Computed values

V2NiPd6 in Fmmm by DFT (r2SCAN) (remark: metallic, and in good metals electrons carry most of the heat) => bulk modulus divided by modulus of rigidity 2.47, longitudinal sound velocity 5.18 km/s, transverse wave speed cT 2.66 km/s, average speed of sound 2.98 km/s, Debye characteristic temperature 367 K, minimum lattice thermal conductivity 1.0 W/(m K)
hexagonal Sc6Bi2As in P-62m by DFT (r2SCAN) => bulk modulus B0 78 GPa
orthorhombic Ca4As3 in Pbam by r2SCAN+rVV10 => energy above the convex hull 0.0 meV atom⁻¹, cohesive energy Ec 3.96 eV/atom, mass density 3.58 g cm⁻³
CsUBS4 in P21/m by DFT (r2SCAN) => nearest-neighbour B–S distance 1.93 Å, nearest-neighbour U–S distance 2.66 Å, nearest-neighbour Cs–S distance 3.46 Å
monoclinic Mn2Pd5Au5 in C2/m by DFT (r2SCAN) => G 49.1 GPa, E 134 GPa, Poisson's ratio σ 0.36, mass density 14.1 g cm⁻³, bulk modulus of elasticity 159 GPa, A^U 0.74
cubic Sr2MnTiO6 in Pm-3m by hybrid DFT (HSE06) => calculated smallest valence-to-conduction band separation at the same k-point 1.95 eV
orthorhombic Nb3CuN in Cmcm by DFT (r2SCAN) => nearest-neighbour Nb–N distance 2.15 Å, nearest-neighbour Nb–Cu distance 2.63 Å
CaTiSb(PO4)3 in R3c by DFT (r2SCAN) => main component Vzz of the EFG tensor at P -3.02 ×10²¹ V/m², EFG asymmetry (P) 0.74
monoclinic cerium disilicate by r2SCAN+U => electron occupation of the 5d subshell per cerium atom 1.1, VBM-referenced center of mass of the occupied Ce 5d partial DOS -5.28 eV, electron occupation of the 4f subshell per cerium atom 1.2, VBM-referenced center of mass of the occupied Ce 4f partial DOS -0.43 eV, electron occupation of the 3p subshell per silicon atom 0.9, VBM-referenced center of mass of the occupied Si 3p partial DOS -6.50 eV
orthorhombic Ca2LaAu3 in Cmmm by DFT (r2SCAN) => electron occupation of the 5d subshell per lanthanum atom 2.6, occupied La 5d band center relative to the Fermi level -2.51 eV, electron occupation of the 4f subshell per lanthanum atom 0.2, occupied La 4f band center relative to the Fermi level -2.42 eV, electron occupation of the 5d subshell per gold atom 9.7, occupied Au 5d band center relative to the Fermi level -4.79 eV
monoclinic RbPbCuCl5 in C2/c by r2SCAN+U+rVV10 => main component Vzz of the EFG tensor at Rb 3.58 ×10²¹ V/m², EFG asymmetry (Rb) 0.91, magnitude of CQ(Rb) 11.6 MHz, position of the highest-frequency peak in the rubidium NQR spectrum 6.53 MHz, main component Vzz of the EFG tensor at Pb -17.7 ×10²¹ V/m², EFG asymmetry (Pb) 0.44
rhombohedral Sc8P3OS4 in R-3m by DFT (r2SCAN) => bulk resistivity times mean free path along the axis where the product is largest 23.0 ×10⁻¹⁶ Ω m²